DFT results

Calculations on the (010) Ru2Co3Ni2 surface (Cm) (8.9 Å film) with PBEsol (remark: doubtful) yield a surface energy of 3.1 J/m².
Calculations on the (010) Ca4PBr5 surface (C2/m) (4.2 Å film) with PBEsol yield an electron affinity of 2.9 eV.
Calculations on a slab model of the (100) surface of ZrCo2P2 (about 7 Å thick (on the ordered crystal's own axes), with Ni for the outermost Co) with PBEsol yield a work function of 4.5 eV.
Calculations on LaZn2GaGe (P4/nmm) with HSE06 yield a density of states within about 0.4 eV of the Fermi level of 0.168 states/eV per atom.
Calculations on Mn3Fe2Ge3 (P63/mcm) with PBEsol yield a density of states within about 0.4 eV of the Fermi level of 0.789 states/eV per atom, a spin polarisation near the Fermi level of -45.71 % and a largest spin moment on one atom of 2.895 μB.
With PBEsol, we obtain for TiPd3Zn2 (P4/mmm) a formation energy of -0.6 eV per atom.
Calculations on a Li-on-Sn substitution in Ti2Sn (P6_3/mmc) (1 in 12) with PBEsol (remark: doubtful) yield a substitution energy of 2.3 eV.
Calculations on Na substituting for Ni in O1-NiO2 (P-3m1) (1 in 9) with PBEsol+SOC yield a net spin moment of the cell of 2.997 μB, a largest spin moment on one atom of 0.326 μB and a largest orbital moment on one atom, in size of 0.002 μB.
With r²SCAN, we obtain for Ti4CoNi3 (Amm2) a density of states within about 0.4 eV of the Fermi level of 0.805 states/eV per atom.
With PBEsol, we obtain for the (110) indium(III) antimonide-IV surface (Cmcm) (13.0 Å film) a mean distance to the nearest neighbour of 2.952 Å, a distance between the film's outermost nuclei of 12.26 Å and a shortest distance between two atoms of 2.902 Å.
With r²SCAN, we obtain for neutral interstitial Ga in SrAg2InGa (Imm2) (25-atom cell, from the pure elements) a formation energy of 0.8 eV.
With PBEsol, we obtain for the (001) surface of NiGe (P4/nmm) (14.4 Å film) (remark: doubtful) a density of states within about 0.2 eV of the Fermi level of 0.501 states/eV per atom.
Calculations on the (110) MgScZrIr surface (F-43m) (14.1 Å film) with vdW-DF2 yield a calculated band gap of 0.0 eV.
Calculations on a slab model of the (11-20) surface of WMoGe2 (about 10 Å thick, with As for the outermost Ge) with LDA yield a density of states within about 0.2 eV of the Fermi level of 0.692 states/eV per atom.
With PBEsol, we obtain for the (110) TaNbCrRu surface (P4mm) (6.6 Å film) a calculated band gap of 0.0 eV.
With LDA, we obtain for a slab model of the (10-11) surface of Ti4Mo3 (about 11 Å thick ({433} on the underlying cubic axes), with Nb for the outermost Ti) a density of states within about 0.2 eV of the Fermi level of 1.533 states/eV per atom.
Calculations on the (010) Au3In2Sb surface (Cmcm) (11.1 Å film) with PET-OMat-S (machine-learned potential) yield a surface energy of 0.5 J/m².
Calculations on the (11-20) Sc2AuGa3 surface (P3m1) (10.8 Å film) with r²SCAN yield a surface energy of 1.5 J/m².
With r²SCAN, we obtain for a P-on-Te substitution (site 1 of 2) in SrSn2Te3 (C2/m) (1 in 15) a substitution energy of 1.5 eV.
Calculations on D019 Fe3Ga with PBEsol+DMFT yield a largest lasting moment of a d shell in the paramagnet of 1.466 μB and a largest instantaneous moment of a d shell of 2.183 μB.
Calculations on the (11-20) surface of W2MoSiC4 (P3m1) (6.2 Å film) with r²SCAN yield a shortest distance between two atoms of 1.800 Å.
Calculations on neutral interstitial As in In3PAs2 (P-3m1) (24-atom cell) with HISS (remark: doubtful: a label or description may not fit the structure that was computed) yield a density of states within about 0.4 eV of the Fermi level of 0.253 states/eV per atom.
With r2SCAN+rVV10, we obtain for In substituting for Si in LaZnSi (P63/mmc) (1 in 12) a density of states within about 0.4 eV of the Fermi level of 0.591 states/eV per atom.
With vdW-DF-cx, we obtain for neutral antisite Ag on the Pt sublattice (6-fold site) in Pt7Ag6 (R-3m) (52-atom cell) a density of states within about 0.4 eV of the Fermi level of 0.527 states/eV per atom.